1. HfCs₄O₄ (C2/m): LDA effective mass of electrons 0.57 m₀
2. ScB12 (Fm-3m), at 6 GPa: PBEsol DOS near EF (about ±0.4 eV) 0.078 states/eV per atom
3. wolframite TaInO₄ (P2/c), -2% uniaxial deformation along [100]: PBEsol effective mass of electrons 1.03 m₀
4. Hg7Se5Te2 (R3m): Stillinger-Weber (force field) lowest ω_opt(Γ) (< 0 if imaginary) 17.51 cm⁻¹